Computed values

r2SCAN meta-GGA gives K2Co3Se4 (Fmmm) an energy above hull of 72 meV/atom, a cohesive energy of 3.54 eV/atom and a density of 4.57 g/cm³.

r²SCAN+rVV10 predicts that KGdHgTe3 (Cmcm) has an energy above hull of 10 meV/atom, a cohesive energy of 3.38 eV/atom, a density of 6.39 g/cm³ and a formation energy with spin-orbit coupling of -1.141 eV/atom.

r2SCAN meta-GGA predicts that Li3Sm2TmSe6 (C2/m) (remark: 4f levels left out) has an energy above hull of 3 meV/atom and a density of 5.65 g/cm³.

r2SCAN meta-GGA predicts that Fr3OsF7 (P4/mbm) has an energy above hull of 0.0 meV/atom, a density of 6.85 g/cm³ and a formation energy with spin-orbit coupling of -2.555 eV/atom.